First-principles data

cubic NaKRbP (F-43m) by PBEsol → bulk modulus B 20 GPa
tetragonal ScY2MgP (P4/mmm) by HISS → bulk modulus B 63 GPa
rhombohedral Al2GaB2N5 (R3m) by PET-OMat-S (machine-learned potential) → bulk modulus B 221 GPa
cubic SnPtTi6 (Pm-3) by PBEsol → bulk modulus B 145 GPa
orthorhombic Be3CdS3Se (Pmm2) by SevenNet-l3i5+D3(BJ) (machine-learned potential) → bulk modulus B 81 GPa
La3Zn2Ga (P4/mmm) by PBEsol → bulk modulus B 53 GPa
orthorhombic CuSbTe2 (Pnma) by PET-OMAD-S (machine-learned potential) → bulk modulus B 38 GPa
rhombohedral CaSrAsBr (R3m) by PET-MAD-S 1.6+D3(BJ) (machine-learned potential) → bulk modulus B 33 GPa